formula  case  theory  remark  quadrupole coupling C_Q of ⁷¹Ga [MHz]
InGaZnO$_4$ (amorphous, quench rate = 270 K/ps)  Ga atom (bonded to 4 O; 2.58 Å from the defect) at interstitial H (charge -1; as a hydroxyl; nearest metals Zn at 2.5 Å, Ga at 2.6 Å, Zn at 2.6 Å, Ga at 2.8 Å and In at 2.8 Å)  HSE06 on r²SCAN geometries  such values missed their lab check; a learned potential made the glass; it may ionize in a larger cell; metals trap two of the electrons, and in HSE06 such forms are almost never as stable as charge +1  -19.7